Computed values

Within r2SCAN+SOC, tetragonal BaZnGe₃ [I4mm, no. 107] is found to have a volume of 23 Å3/atom.